{"compound": "the gas-phase dissociation CF2Br → CF2 + Br", "method": "PBE0-D3(BJ)//ωB97X-D3(BJ)", "remark": "not checked against measurements", "BDE at 0 K [eV]": 1.73}
{"compound": "the gas-phase dissociation Ir(OMe) → Ir + OCH3", "method": "PBE0-D3(BJ)//ωB97X-D3(BJ)", "remark": "not checked against measurements", "BDE at 0 K [eV]": 2.67}
{"compound": "the gas-phase dissociation GeH2Ph → GeHPh + H", "method": "PBE0-D3(BJ)//ωB97X-D3(BJ)", "remark": "not checked against measurements", "BDE at 0 K [eV]": 2.30}
{"compound": "Si(OH)3 + OH dissociation channel of the isolated Si(OH)4 molecule", "method": "CCSD(T)//ωB97X-D3(BJ)", "remark": "not checked against measurements", "BDE at 0 K [eV]": 5.92}
{"compound": "the gas-phase dissociation AlBrI2 → AlI2 + Br", "method": "CCSD(T)//ωB97X-D3(BJ)", "remark": "not checked against measurements", "BDE at 0 K [eV]": 4.12}
{"compound": "removal of one oxygen atom from an isolated RhO(OH)2 molecule to leave Rh(OH)2", "method": "PBE0-D3(BJ)//ωB97X-D3(BJ)", "remark": "not checked against measurements", "BDE at 0 K [eV]": 3.77}
{"compound": "gas-phase dissociation Hmmp → CH3OCHC(CH3)2OH + H", "system": "parent molecule: 1-methoxy-2-methyl-2-propanol", "method": "ωB97M-V//ωB97X-D3(BJ)", "remark": "not checked against measurements", "BDE at 0 K [eV]": 4.07}
{"compound": "removal of one chlorine atom from an isolated HfFCl molecule to leave HfF", "method": "r2SCAN-D4//ωB97X-D3(BJ)", "remark": "not checked against measurements", "BDE at 0 K [eV]": 5.20}
{"compound": "AuCl + N2 dissociation channel of the isolated AuCl(N2) molecule", "method": "PBE0-D3(BJ)//ωB97X-D3(BJ)", "remark": "not checked against measurements", "BDE at 0 K [eV]": 1.29}
{"compound": "removal of one oxygen atom from an isolated MoO2(OH) molecule to leave MoO(OH)", "method": "ωB97M-V//ωB97X-D3(BJ)", "remark": "not checked against measurements", "BDE at 0 K [eV]": 6.15}
{"compound": "the gas-phase dissociation ScCl3(AsH3) → ScCl3 + AsH3", "method": "r2SCAN-D4//ωB97X-D3(BJ)", "remark": "not checked against measurements", "BDE at 0 K [eV]": 0.78}
{"compound": "gas-phase dissociation HfMe → Hf + CH3", "method": "r2SCAN-D4//ωB97X-D3(BJ)", "remark": "not checked against measurements; an atom's spin-orbit lowering may be too small", "BDE at 0 K [eV]": 2.89}